Within rev-vdW-DF2, Co(acac)3 adsorbed on Co/Si-terminated CoSi(100) precovered with 2.6 CH3 per nm² (1.56 nm² cell, acac: acetylacetonate) is found to have a net QTAIM charge on the adsorbate of -0.89 e, an adsorption-induced work function change of -0.99 eV and a highest-frequency harmonic mode of the adsorbate of 3119 cm^-1. Within rev-vdW-DF2, Al(CH3)2Cl(ads) on (Al,Ir)-terminated IrAl(110) with Cl preadsorbed at 7.8 nm⁻² (in-plane cell area 1.02 nm²) (remark: the surface itself rearranges; the layer rearranges into a higher form than its reference, and a lower one may exist; an adsorbed state may be short-lived; it may split as it lands) is found to have a net QTAIM charge on the adsorbate of -0.09 e, an adsorption-induced work function change of 0.16 eV and a highest-frequency harmonic mode of the adsorbate of 3055 cm^-1. Within rev-vdW-DF2, SiH3CH3 adsorbed on a silicon-terminated Mo3Si(110) slab precovered with 17.7 fluorine atoms per nm² (in-plane cell area 1.35 nm²) (remark: the surface itself rearranges) is found to have a net QTAIM charge on the adsorbate of 0.03 e, an adsorption-induced work function change of -0.01 eV and a highest-frequency harmonic mode of the adsorbate of 3035 cm^-1. Within rev-vdW-DF2, Zn(C2H5)2 on Zn/Rh(111) at an Zn precoverage of 15.9 atoms/nm² (in-plane cell area 1.01 nm²) is found to have a net QTAIM charge on the adsorbate of -0.14 e, an adsorption-induced work function change of -0.15 eV and a highest-frequency harmonic mode of the adsorbate of 2981 cm^-1. Si2Cl6 adsorbed on a silicon-terminated NiSi2(111) slab precovered with 15.6 nickel atoms per nm² (in-plane cell area 1.15 nm²) was studied in rev-vdW-DF2, where its net QTAIM charge on the adsorbate equals -0.09 e, its adsorption-induced work function change equals -0.75 eV and its highest-frequency harmonic mode of the adsorbate equals 574 cm^-1. Within rev-vdW-DF2, CH2CC* on Hf/N-terminated HfN(100) is found to have a net QTAIM charge on the adsorbate of -1.20 e, a ΔΦ (after minus before adsorption) at one adsorbate per 1.03 nm² of 0.57 eV and a highest-frequency harmonic mode of the adsorbate of 3014 cm^-1. Within rev-vdW-DF2, atomic H adsorbed on Ni-terminated δ-Ni2Si(100) (axes b < a < c) precovered with 5.7 I per nm² (1.05 nm² cell) is found to have a net QTAIM charge on the adsorbate of -0.18 e, an adsorption-induced work function change of -0.11 eV and a highest-frequency harmonic mode of the adsorbate of 1384 cm^-1. Within r²SCAN+rVV10, NH2/Si(111):OH, with each top-layer Si bonded to a single OH (molecular adsorption, coverage 0.87 nm⁻²) (remark: an idealized termination; some Bader basins are ill defined) is found to have a net atoms-in-molecules (Bader) charge on the adsorbate of -0.78 e.